Simulation summary

crystal, space group, system, functional, remark, result
O interstitial in amorphous In-Zn-O (In:Zn = 1:1), -, "at a site where it rests at charge 0 as a peroxide ion, with O bonded to Zn at 1.96 Å, Zn at 2.09 Å, and O bonded to Zn at 2.06 Å, In at 2.13 Å", HISS, "a learned potential made the glass; not checked against measurements, and a related check on crystals missed; one site in one model", trap depth E_c − E_t (0/-2) 0.94 eV; trap level E_t − E_v (0/-2) 1.81 eV
amorphous indium zinc oxide with an atomic In:Zn ratio of 5:1, -, "O atom (bonded to 3 In at 2.09 to 2.21 Å), defect-free, quenched sample 7", LAK on r²SCAN geometries, such values missed their lab check; a learned potential made the glass, ¹⁷O QCC (C_Q) -2.05 MHz
monoclinic HfO₂, -, "sulfur replacing oxygen adjacent to tantalum replacing hafnium, charge -1, spin 1, on the O site with 3 Hf at a mean 2.08 Å, about C1 symmetry, nucleus: Hf with 6 O at 2.03 to 2.26 Å and 1 S at 2.53 Å, 3.49 Å from the atom with the most spin", DD-PBE0 on HSE06 geometries, -, integrated spin magnetization in the atom's Voronoi volume 0.014 electrons
diamond cubic Si, -, "gallium at a substitutional site adjacent to nickel in an interstitial position, charge 0, spin 1/2, about Cs symmetry, nucleus: Si with 4 Si at 2.34 to 2.46 Å and 1 Ni at 2.36 Å, 2.36 Å from the atom with the most spin, mean of 2 alike", HSE, the isotropic part lacks core polarization, ²⁹Si a_iso 15.9 MHz; axial spin-dipolar term b of the ²⁹Si A-tensor (A∥ = a_iso + 2b) 1.36 MHz
amorphous In-Ga-Zn oxide (In:Ga:Zn = 1:3:6), -, "Ga atom (neighbours O at 1.84, 1.88 and 1.95 Å; H at 1.54 Å; nearest metal Zn at 2.86 Å; 1.54 Å from the defect) at an O vacancy holding one H (charge -1; as H on metal; the missing O was bonded to 2 Ga and 1 Zn; nearest metals Ga at 1.7 Å, Zn at 1.9 Å, Ga at 2.5 Å, Zn at 3.2 Å and Ga at 3.3 Å)", LAK on r²SCAN geometries, "such values missed their lab check; a learned potential made the glass; it may ionize in a larger cell; metals trap two of the electrons, and in HSE06 such forms are almost never as stable as charge +1", ⁷¹Ga NMR quadrupolar coupling parameter C_Q -29.2 MHz; electric-field-gradient (EFG) asymmetry η 0.48
bare (111)B face of InAs reconstructed with 2×2 periodicity, -, "reaction As4(g) → As4* (adsorption of a growth species), 1.92 nm² cell", ωB97M-V//r²SCAN+rVV10, not checked against measurements, adsorption energy (negative values indicate binding) -0.63 eV
monoclinic Ga₂O₃, -, "calcium replacing gallium adjacent to lithium in an interstitial position, charge 0, on the Ga site with 6 O at 1.94 to 2.07 Å, atom: O with 1 Li at 1.79 Å, 2 Ga at 1.83 to 1.95 Å and 1 Ca at 2.23 Å, 1.8 Å from the defect", HSE06 ΔSCF on r²SCAN geometries, such values missed their lab check, O 1s core-level shift relative to the same site in the perfect crystal -0.27 eV; O 1s binding energy minus its site-averaged value in the defect-free lattice -0.50 eV
MoSi₂, I4/mmm, "Be in solid solution, rich limits set by the pure elements or spontaneous vacancies, ignoring other compounds", PBEsol on r²SCAN geometries, not checked against measurements; may not be converged with the cell's size; this route is in doubt, "equilibrium activation energy for diffusion by the interstitial mechanism, relative to its most stable site (Mo-rich limit) 5.24 eV; equilibrium activation energy for diffusion by the interstitial mechanism, relative to its most stable site (Si-rich limit) 4.34 eV"